Simulation summary

[SevenNet-l3i5 (machine-learned potential)] CuCo₄NiGa₂ [R3̄m]: C44 = 45.35 GPa, ν_VRH = 0.393, speed of sound (longitudinal, polycrystalline) = 5.135 km/s, polycrystalline transverse sound velocity = 2.157 km/s, Debye temperature ΘD from the average sound velocity = 321.0 K
[MS2] Pb₃MoO₆ [C2/m], -3% isotropic strain within the (001) plane: directionally averaged hole effective mass (harmonic mean) = 0.556 m_0, median optical transition energy E_med = 4.077 eV, strain energy per atom = 11.23 meV atom⁻¹, mean in-plane stress σ∥ (positive = tensile) = -4.046 GPa